DFT (r2SCAN) predicts that NiK2F6 (110) (Fm-3m) (5.7 Å film) has a surface formation energy of 0.24 J m-2.